When P_i in gallium monoarsenide is calculated with DD-RSH-CAM, the distance from the P atom to its nearest neighbour, Ga (charge +1) is 2.22 Å, the distance from the P atom to its nearest neighbour, Ga (charge 0) is 2.28 Å and the distance from the P atom to its nearest neighbour, Ga (charge -1) is 2.23 Å.